Calculated properties

Formula; Symmetry; Case; Functional; Remark; Result
lead gold mercury antimonide Pb3Au2Hg2Sb4; P-3m1; at the lattice parameters of Ca3Au2Hg2Sb4; r2SCAN meta-GGA; -; "mean distance to the nearest neighbour 2.907 Å; mean distance from the Pb site to its first shell of neighbours 3.508 Å"
YLi2Sn2; P4/nmm; -; HSE06 hybrid DFT; -; calculated band gap 0.00 eV
Ti3Si; Fm-3m; -; DFT-LDA; doubtful; volume 14.6 Å³/atom
BaO6Sb2Sr; Cm; -; MACE-MPA-0 (machine-learned potential); -; formation energy -2.17 eV/atom